First-principles data

With r2SCAN meta-GGA, we obtain for O-site C (C_O) in alpha-NbO2 (16f Wyckoff site, 3 Nb neighbours, mean distance 2.04 Å) (remark: a lower state may be missing) a unpaired electrons (charge 0) of 0.0, a unpaired electrons (charge -1) of 1, a unpaired electrons (charge -2) of 0.0 and a local moment on the C atom (charge -1, in its PAW sphere) of -0.02 μB.
Calculations on Er-doped polar orthorhombic HfO2 (Pca2₁) with Er on 6.25% of cation sites and charge-compensating vacancies on 1.56% of O sites (epitaxially strained to the (111) plane of the polar phase at -2% biaxial strain, in its own lowest-energy orientation, single Hf30Er2O63 SQS) with r2SCAN+rVV10 (remark: not checked against measurements) yield an energy relative to the polar Pca21 film of -0.6 meV per formula unit.
With r2SCAN+rVV10, we obtain for one Cl atom on free-standing monolayer 1H-MoS2 with two S vacancies, one in each face and as close as they can be (at the transition state for passing through) (remark: bonds of the sheet break open) a net spin moment of 1 μB, a size of the largest atomic moment that opposes the main one (in its PAW sphere) of 0.78 μB and a size of the largest atomic moment (in its PAW sphere) of 0.82 μB.
With RPBE//r2SCAN+rVV10, we obtain for the reaction O(g) → O(surface) on O-covered Ag(100) at a coverage of 0.8 O atoms/nm², starting from the clean surface (1.33 nm^2 surface supercell) (remark: r2SCAN+rVV10 missed its lab check) a mean reaction energy (from zero up to this coverage) of -3.18 eV.
Calculations on the La–vacancy complex (La_Zr–V_O) in monoclinic ZrO2 (charge 0, spin 1/2, on the O site with 3 Zr at a mean 2.09 Å, about C1 symmetry, nucleus: Zr with 6 O at 2.07 to 2.17 Å, 3.6 Å from the atom with the most spin) with PBEsol on HSE06 geometries (remark: hardly checked against measurements for such a metal; the orbital term is left out, and may be large; the isotropic part lacks core polarization) yield an axial ⁹¹Zr hyperfine coupling b (A∥ = a + 2b) of -13.0 MHz.
With r2SCAN on HSE06 geometries, we obtain for Si-site Ag (Ag_Si) in 3C-SiC (3C polytype, charge -2, spin 1/2, about C3v symmetry, nucleus: Si with 4 C at 1.87 to 1.89 Å, 4.6 Å from the atom with the most spin, mean of 3 alike) (remark: the isotropic part lacks core polarization) an isotropic ²⁹Si hyperfine coupling a of -3.18 MHz and an axial ²⁹Si hyperfine coupling b (A∥ = a + 2b) of -0.86 MHz.
Calculations on a Ga atom (bonded to 4 O; 3.51 Å from the defect) at an O vacancy holding two H (charge +2; as one H on metal and a hydroxyl; the missing O was bonded to 2 In and 2 Ga; nearest metals Ga at 1.9 Å, Ga at 2.4 Å, In at 2.5 Å, In at 3.0 Å and In at 3.4 Å) in amorphous indium gallium zinc oxide with an atomic ratio of In:Ga:Zn = 2:3:1 with LAK on r2SCAN geometries (remark: such values missed their lab check; a learned potential made the glass) yield a quadrupole coupling C_Q of ⁷¹Ga of 13.6 MHz.
With r2SCAN meta-GGA, we obtain for Os on Ti's site in tetragonal SrTiO3 (I4/mcm) (net spin 0 μB at charge +4 and 1 μB at charge +3) (remark: depends on the cell's size; may include a distortion of the host itself; this method missed its lab check) a transition level above valence band (+4/+3) of 0.44 eV and a transition level below conduction band (+4/+3) of 1.86 eV.
Calculations on Si-site Nb (Nb_Si) in zinc blende Si0.5Ge0.5 (F-43m, no. 216) (an ordered alloy, charge -1, spin 1, about Td symmetry, nucleus: Si with 4 Ge at 2.39 to 2.40 Å, 7.87 Å from the atom with the most spin, mean of 12 alike) with DD-PBE0 on HSE06 geometries (remark: the isotropic part lacks core polarization) yield an isotropic ²⁹Si hyperfine coupling a of -1.18 MHz and an axial ²⁹Si hyperfine coupling b (A∥ = a + 2b) of 0.08 MHz.
Calculations on the removal of one surface atom as NH3(g) on β-Si3N4(0001) surface bearing 6.0 OH and 6.0 NH per nm², with 2.7 HF per nm² adsorbed (1.50 nm^2 surface supercell) with rev-vdW-DF2//r2SCAN+rVV10 (remark: not checked against measurements; a rebuilt layer, which a real surface needn't reach; an upper bound; the starting surface has a lower form) yield a removal energy (at the easiest site found, with any ligands taken from the surface) of 0.57 eV.
Calculations on a C atom (in CO; bonded to O, and to 3 Rh of the surface) of reacted Cr(CO)6 (split into C4CrO4 (on Rh) and 2 × CO (on Rh)) on pristine rhodium (111) substrate (at a coverage of 1.01/nm²) with r2SCAN ΔSCF on r2SCAN+rVV10 geometries (remark: its lab check passed, but had no case like this; other products may be lower) yield a core-level C 1s binding energy (from the Fermi level, calibrated to one measured line) of 285.23 eV.
With CCSD(T)//ωB97X-D3(BJ), we obtain for the gas-phase protolysis SiH2Cl2 + PH3 → PH2SiHCl2 + H2 (remark: the same calculation in ωB97M-V missed its lab check on activation energies) an activation enthalpy at 298 K (from separated reactants, singlet path) of 236.6 kJ/mol.
Calculations on the reaction AlCpI2* → AlCpI* + I* on Al/Cu-terminated η2-CuAl(001) (axes b < c < a) with rev-vdW-DF2 (remark: this method missed its lab check; the barrier may be too low, as DFT didn't follow the whole path) yield an energy of the transition state relative to the gas-phase reactant of -2.29 eV.
With DFT-LDA, we obtain for Sr-Hf co-doped wurtzite GaN with 8.33% Sr and 8.33% Hf on the cation sites (fully relaxed, single Ga40Sr4Hf4N48 SQS, single domain) (remark: not checked against measurements) a piezoelectric constant e33 of 0.97 C/m², a piezoelectric constant e31 of -0.47 C/m², a piezoelectric constant e15 of -0.35 C/m² and a piezoelectric constant e31,f of a clamped film of -0.82 C/m².
Calculations on zincblende ZnO with 33.3% Mn cation substitution (zero stress, one Zn32Mn16O48 special quasirandom structure (SQS)) with GGA-PBEsol (remark: not checked against measurements; an electronic state is unsure) yield a lattice constant a of 4.597 Å.
Calculations on Si diffusing by the vacancy mechanism in NbC (Fm-3m, no. 225) (substitutional on the C site, paired with V_C) with r2SCAN meta-GGA (remark: this method missed its lab check) yield an activation energy of diffusion at a fixed vacancy concentration of 2.39 eV.
With r2SCAN meta-GGA, we obtain for cobalt replacing nickel at a Σ9 (221)/[1-10] symmetrical tilt grain boundary in NiAl with the CsCl structure (1.35 at/nm² of solute) (remark: not checked against measurements; a lower structure may exist; the solute's site lies off the boundary plane) a segregation energy from the same sort of site in bulk NiAl (negative if bound) (most stable site) of 0.18 eV.
With r2SCAN+rVV10, we obtain for the band of the N-C stretch of CH3 bonded to N (mixed with the N-C stretch of CH2 bonded to two Mo and N; one mode per cell) at the reacting site after the step NMe2* → MeN=CH2* + H* (earlier: NMe2 is adsorbed alone) on pristine Mo(110) slab (supercell cross-section 1.1 nm²) (remark: not checked against measurements; the product may have lower forms) an infrared intensity (per cell, field normal to the surface) of 6.7 km/mol.
Calculations on Ag migration by the interstitial mechanism in cubic Y2O3 (Ia-3) (path: the lowest for long-range travel, charge +1) with r2SCAN meta-GGA (remark: not checked against measurements) yield a migration barrier of 0.52 eV.
With optB88-vdW//rev-vdW-DF2, we obtain for Ni(CH2CHCH2)* → Ni(CH2CCH2)* + H* on the Ni-terminated (100) surface of δ-Ni2Si (b < a < c setting) with 8.6 SiCl/nm² preadsorbed (cell cross-section 1.05 nm^2) (remark: the same calculation in rev-vdW-DF2 missed its lab check on clean surfaces' barriers; the layer rearranges into a lower form than its reference; the layer has a lower arrangement that the search missed; counts from the reactant's rearranged layer; the top may be too high, as its layer is in a higher form than the reactant's; a lower path may have been missed; no saddle, and the path may rise further) an energy of the proposed path's top above the adsorbed reactant of 3.46 eV.
With LAK on r2SCAN geometries, we obtain for a Zn atom (bonded to 4 O; 2.65 Å from the defect) at an O vacancy (charge 0; the missing O was bonded to 2 In and 2 Zn; nearest metals In at 1.6 Å, Zn at 1.9 Å, In at 2.2 Å, Zn at 2.7 Å and In at 3.8 Å) in amorphous InZnO_x (In/Zn = 5/1) (remark: such values missed their lab check; a learned potential made the glass; it may ionize in a larger cell) a quadrupole coupling C_Q of ⁶⁷Zn of 37.1 MHz.
Calculations on the C–C complex (C_N–C_N) in h-BN (at the measured lattice, charge +1, spin 1/2, about C2v symmetry, nucleus: B with 2 N at 1.42 to 1.44 Å and 1 C at 1.54 Å, 1.54 Å from the atom with the most spin, mean of 2 alike) with HSE06 hybrid DFT (remark: in a test radical the isotropic part was over 25% off the all-electron value) yield a principal ¹¹B hyperfine value (smallest in size) of -10.5 MHz, a principal ¹¹B hyperfine value (middle in size) of -12.4 MHz, a principal ¹¹B hyperfine value (largest in size) of -12.5 MHz and a core-polarization part of the isotropic ¹¹B hyperfine coupling of 0.74 MHz.
Calculations on the decomposition of chemisorbed or physisorbed CH3CH2CH2CH2 to surface-bound CH3CH2CH2CH and H on Al/Ru-terminated RuAl(110) with optB88-vdW//rev-vdW-DF2 (remark: not checked against measurements) yield a reaction energy (each species adsorbed separately) of -0.25 eV.
With optB88-vdW//rev-vdW-DF2, we obtain for the reaction Al(CH3)F2* → Al(CH3)F* + F* on Al-terminated Ni2Al3(10-11) (remark: this method puts whole depositions too far uphill) a reaction energy (each species adsorbed separately) of 0.47 eV.